DFT results

r2SCAN run on Sr₂RhAgN (space group P4/mmm) (remark: metallic, and in good metals electrons carry most of the heat) finished: B/G ratio = 1.93, longitudinal elastic wave velocity (v_l) = 4.41 km s⁻¹, sound velocity v_T (shear mode) = 2.44 km s⁻¹, Debye sound velocity v_D = 2.72 km s⁻¹, Θ_D = 288 K, theoretical minimum κ_L = 0.65 W/(m K)
r2SCAN run on Zn₂As₂O₇ (space group C2/m) finished: electron occupation of the 2p subshell per oxygen atom = 5.1, normalized first moment of the occupied O 2p projected density of states about the VBM = -2.92 eV
r2SCAN run on V₃Mn₂Ru (space group P4/mmm) finished: net magnetization = 0.01 Bohr magnetons per atom
r2SCAN run on Pd₁₂Ga₃Sb (space group P4/mmm) finished: main component V_zz of the EFG tensor at Sb = 2.65 ×10²¹ V/m², EFG asymmetry parameter η at the Sb site = 0.00, unsigned quadrupole coupling constant (QCC) of Sb = 34.8 MHz, highest nuclear quadrupole resonance frequency of antimony = 10.4 MHz